According to HSE06, Na2AlScTeSe3 (space group #12) has a hole mass (harmonic mean over directions) of 0.374 m_e and an energy of mixing from Na2AlScTe4 and Na2AlScSe4 in the P2/m structure of 25.44 meV/atom.
At the r2SCAN level, CaYAsS (space group #160) shows a hole mass (harmonic mean over directions) of 0.407 m_e, a shear modulus (Hill average) of 46.72 GPa, a Young's modulus (Hill average) of 113.5 GPa, an elastic constant C11 of 129.2 GPa, an elastic constant C12 of 34.34 GPa and an elastic constant C13 of 38.63 GPa.
According to MS-B86bl, MgHg2Zn2Se5 (space group #119) has a hole mass (harmonic mean over directions) of 0.185 m_e.
According to r2SCAN+SOC, ScSeS (space group P-1) (remark: doubtful) has a hole mass (harmonic mean over directions) of 0.395 m_e.
At the rVV10 level, a sheet of Sn3Ge2S2Se8 (space group #8) (1L nanosheet) (remark: doubtful: the gap is so narrow that the bands may be inverted) shows a hole mass (harmonic mean over directions) of 0.417 m_e.
According to r2SCAN, Mg2ZnCdS4 (space group #8) has a hole mass (harmonic mean over directions) of 0.652 m_e and an energy of mixing from MgCdS2 and MgZnS2 in the Cm structure of 2.580 meV/atom.
According to rev-vdW-DF2, ZrBr2I2 (space group C2/c) has a hole mass (harmonic mean over directions) of 0.674 m_e.
At the r2SCAN level, Zn8N4H3F (space group #21) shows a hole mass (harmonic mean over directions) of 0.523 m_e.
According to rVV10, La3ScH4I8 (space group #44) has a hole mass (harmonic mean over directions) of 2.679 m_e and an energy of mixing from LaHI2 and ScHI2 in the P63/mmc structure of 22.80 meV/atom.
At the PBEsol level, SrAl2Ge2O8 (space group #147) (remark: doubtful) shows a hole mass (harmonic mean over directions) of 5.681 m_e.
According to BEEF-vdW, CaGa2B2O7 (space group #167) (remark: doubtful) has a hole mass (harmonic mean over directions) of 8.082 m_e.
According to HSE06, Rb2MgZnAu2Te4 (space group #21) has a hole mass (harmonic mean over directions) of 0.599 m_e and an energy of mixing from RbMgAuTe2 and RbZnAuTe2 in the Cmme structure of 0.443 meV/atom.